DFT results

At the ωB97X-D3(BJ) level, gaseous TiH2 (name: titanium dihydride) shows a Hirshfeld charge q(Ti) of 0.42 e, a per-atom H Hirshfeld charge of -0.21 e, a Hirshfeld spin density on Ti of 2.02 and an integrated spin density on each H atom (Hirshfeld partitioning) of -0.01. According to ωB97X-D3(BJ), gaseous TiF4⁻ (doublet, anion of: titanium tetrafluoride) has a Hirshfeld charge q(Ti) of 0.46 e, a per-atom F Hirshfeld charge of -0.36 e, a Hirshfeld spin density on Ti of 0.91 and an integrated spin density on each F atom (Hirshfeld partitioning) of 0.02. At the ωB97X-D3(BJ) level, gaseous Ti(OEt)4 (name: tetraethoxotitanium) shows a Hirshfeld charge q(Ti) of 0.62 e, a least positive Hirshfeld charge on one ethoxo ligand of -0.16 e and a most positive Hirshfeld charge on one ethoxo ligand of -0.15 e. At the ωB97X-D3(BJ) level, gaseous Ti(OiPr) (name: isopropoxotitanium) (remark: a ground state's spin is unsure) shows a Hirshfeld charge q(Ti) of 0.26 e, an OiPr Hirshfeld charge of -0.26 e, a Hirshfeld spin density on Ti of 2.95 and a Hirshfeld spin on the isopropoxo ligand of 0.05. At the ωB97X-D3(BJ) level, gaseous TiF4(thf) (name: tetrafluoro(tetrahydrofuran)titanium) shows a Hirshfeld charge q(Ti) of 0.69 e, an algebraically smallest Hirshfeld charge of an individual fluorine atom of -0.24 e, a highest Hirshfeld charge on any F atom of -0.23 e and a Hirshfeld charge on the tetrahydrofuran ligand of 0.25 e. At the ωB97X-D3(BJ) level, gaseous TiF4(NMe3)⁺ (doublet, in loosely held pieces, cation of: tetrafluoro(trimethylamine)titanium) shows a Hirshfeld charge q(Ti) of 0.84 e, an algebraically smallest Hirshfeld charge of an individual fluorine atom of -0.21 e, a highest Hirshfeld charge on any F atom of -0.18 e, a Hirshfeld spin density on Ti of 0.01 and an integrated spin density on each F atom (Hirshfeld partitioning) of 0.00. At the ωB97X-D3(BJ) level, gaseous TiMeF2 (name: difluoro(methyl)titanium) shows a Hirshfeld charge q(Ti) of 0.70 e, a Hirshfeld charge of the methyl ligand of -0.16 e, a per-atom F Hirshfeld charge of -0.27 e, a Hirshfeld spin density on Ti of 0.99, a Hirshfeld-partitioned spin population of the methyl fragment of 0.00 and an integrated spin density on each F atom (Hirshfeld partitioning) of 0.00. At the ωB97X-D3(BJ) level, gaseous TiBr⁻ (triplet, anion of: titanium monobromide) shows a Hirshfeld charge q(Ti) of -0.55 e, a Hirshfeld charge q(Br) of -0.45 e, a Hirshfeld spin density on Ti of 1.97 and a Hirshfeld spin density on Br of 0.04. At the ωB97X-D3(BJ) level, gaseous Ti(OMe)2 (name: dimethoxotitanium) shows a Hirshfeld charge q(Ti) of 0.50 e, a stockholder (Hirshfeld) charge per MeO ligand of -0.25 e, a Hirshfeld spin density on Ti of 1.96 and a net Hirshfeld spin per methoxy fragment of 0.02. At the ωB97X-D3(BJ) level, gaseous TiMe2⁻ (doublet, anion of: dimethyltitanium) shows a Hirshfeld charge q(Ti) of -0.19 e, a Hirshfeld charge on each CH3 ligand of -0.40 e, a Hirshfeld spin density on Ti of 1.08 and a spin population (Hirshfeld) of each Me ligand of -0.04. At the ωB97X-D3(BJ) level, gaseous Ti(OMe)⁻ (triplet, anion of: methoxotitanium) shows a Hirshfeld charge q(Ti) of -0.58 e, a q_Hirshfeld(OMe) of -0.42 e, a Hirshfeld spin density on Ti of 1.97 and a Hirshfeld spin pop. on OMe of 0.03. At the ωB97X-D3(BJ) level, gaseous TiCl3(NSi2H6)⁺ (doublet, cation of: trichloro(disilylamido)titanium) (remark: the ion is at best metastable) shows a Hirshfeld charge q(Ti) of 0.52 e, a per-atom Cl Hirshfeld charge of -0.01 e, a Hirshfeld charge on the disilylamido ligand of 0.52 e, a Hirshfeld spin density on Ti of 0.01, a least positive Hirshfeld spin population of any chlorine atom of 0.00 and a highest Cl Hirshfeld spin population of 0.04. According to ωB97X-D3(BJ), gaseous Ti(OMe)3(SMe)⁺ (doublet, cation of: (methanethiolato)trimethoxotitanium) has a Hirshfeld charge q(Ti) of 0.66 e, a lowest Hirshfeld charge on a single methoxo ligand of -0.05 e, a maximum Hirshfeld charge among the OMe ligands of -0.03 e, a Hirshfeld charge on the methanethiolato ligand of 0.46 e, a Hirshfeld spin density on Ti of 0.01 and a min Hirshfeld ρ_spin(OMe) over individual ligands of 0.00. According to ωB97X-D3(BJ), gaseous TiCp(OMe)3⁺ (doublet, cation of: (cyclopentadienyl)trimethoxotitanium) has a Hirshfeld charge q(Ti) of 0.62 e, a Cp ligand charge (Hirshfeld) of 0.52 e, a lowest Hirshfeld charge on a single methoxo ligand of -0.05 e, a maximum Hirshfeld charge among the OMe ligands of -0.04 e, a Hirshfeld spin density on Ti of -0.01 and a Hirshfeld spin on Cp of 0.89. At the ωB97X-D3(BJ) level, gaseous TiCl4(PH3) (name: tetrachloro(phosphine)titanium) shows a Hirshfeld charge q(Ti) of 0.34 e, an algebraically smallest Hirshfeld charge of an individual chlorine atom of -0.15 e, a highest Hirshfeld charge on any Cl atom of -0.14 e and a net charge on coordinated phosphine from Hirshfeld population analysis of 0.23 e. According to ωB97X-D3(BJ), gaseous Ti(NEtMe)4 (name: tetrakis(ethylmethylamido)titanium) has a Hirshfeld charge q(Ti) of 0.49 e and a Hirshfeld charge on each ethylmethylamido ligand of -0.12 e. According to ωB97X-D3(BJ), gaseous TiCpF2⁻ (triplet, anion of: (cyclopentadienyl)difluorotitanium) (remark: a ground state's spin is unsure) has a Hirshfeld charge q(Ti) of 0.20 e, a Cp ligand charge (Hirshfeld) of -0.39 e, a per-atom F Hirshfeld charge of -0.40 e, a Hirshfeld spin density on Ti of 1.69, a Hirshfeld spin on Cp of 0.24 and an integrated spin density on each F atom (Hirshfeld partitioning) of 0.04. At the ωB97X-D3(BJ) level, gaseous TiCl2(NEtMe)⁺ (singlet, rearranged, cation of: dichloro(ethylmethylamido)titanium) shows a Hirshfeld charge q(Ti) of 0.60 e, an algebraically smallest Hirshfeld charge of an individual chlorine atom of -0.07 e and a highest Hirshfeld charge on any Cl atom of -0.05 e. At the ωB97X-D3(BJ) level, gaseous TiClBr⁺ (doublet, cation of: bromochlorotitanium) shows a Hirshfeld charge q(Ti) of 0.93 e, a Hirshfeld charge q(Cl) of 0.00 e, a Hirshfeld charge q(Br) of 0.06 e, a Hirshfeld spin density on Ti of 1.03, a Hirshfeld spin density on Cl of -0.01 and a Hirshfeld spin density on Br of -0.02. At the ωB97X-D3(BJ) level, gaseous Ti(OH)3⁻ (singlet, anion of: trihydroxotitanium) shows a Hirshfeld charge q(Ti) of 0.04 e and a partial charge per OH ligand by Hirshfeld partitioning of -0.35 e. According to ωB97X-D3(BJ), gaseous TiCl2(OH) (name: dichloro(hydroxo)titanium) has a Hirshfeld charge q(Ti) of 0.55 e, a per-atom Cl Hirshfeld charge of -0.20 e, a sum of Hirshfeld atomic charges over the OH ligand of -0.14 e, a Hirshfeld spin density on Ti of 0.99, an integrated spin density on each Cl atom (Hirshfeld partitioning) of 0.01 and a Hirshfeld spin density on the hydroxide ligand of 0.00. According to ωB97X-D3(BJ), gaseous TiMeCl3⁻ (doublet, anion of: trichloro(methyl)titanium) has a Hirshfeld charge q(Ti) of 0.28 e, a Hirshfeld charge of the methyl ligand of -0.27 e, a per-atom Cl Hirshfeld charge of -0.34 e, a Hirshfeld spin density on Ti of 0.91, a Hirshfeld-partitioned spin population of the methyl fragment of 0.01 and an integrated spin density on each Cl atom (Hirshfeld partitioning) of 0.03. According to ωB97X-D3(BJ), gaseous TiFCl3 (name: trichlorofluorotitanium) has a Hirshfeld charge q(Ti) of 0.52 e, a Hirshfeld charge q(F) of -0.19 e and a per-atom Cl Hirshfeld charge of -0.11 e. According to ωB97X-D3(BJ), gaseous Ti(NHMe)(OMe)3 (name: trimethoxo(methylamido)titanium) has a Hirshfeld charge q(Ti) of 0.63 e, a Hirshfeld charge on the methylamido ligand of -0.10 e, a lowest Hirshfeld charge on a single methoxo ligand of -0.18 e and a maximum Hirshfeld charge among the OMe ligands of -0.17 e.